Computed values

| compound | functional | remark | d(C–C) at the saddle point for the bond being cleaved [angstrom] | rigid-slab imaginary frequency at the first-order saddle point, given as a positive number [cm-1] | transition-state net Bader charge of the adsorbate [e] | zero-point vibrational energy correction to the forward reaction barrier [eV] |
|---|---|---|---|---|---|---|
| elementary step C$_{2}$H$_{5}$* + * → CH$_{3}$* + CH$_{2}$* on Rh(111) | rev-vdW-DF2 | - | 1.99 | 485 | -0.20 | -0.13 |
| elementary step CCHCHCH(O)CC* + * → CCHCHCHO* + C2* on Mo(321) | rev-vdW-DF2 | the barrier may be too low, as DFT didn't follow the whole path | 2.12 | 143 | -3.16 | -0.06 |
| dissociation step *CCHCCHC → *CHCCHC + *C on the (10$\bar{1}$1) facet of Ru | rev-vdW-DF2 | - | 1.89 | 261 | -1.54 | -0.04 |
| the reaction CH3C(CH)O* → CH3CO* + CH* on Ir(211) | rev-vdW-DF2 | - | 1.78 | 512 | -0.56 | -0.09 |